We ran WC on Mg2PtAg [Cmmm] (remark: doubtful) and found that its density of states within about 0.2 eV of the Fermi level is 0.311 states/eV per atom and its mean Fermi velocity is 9.037 10⁵ m/s.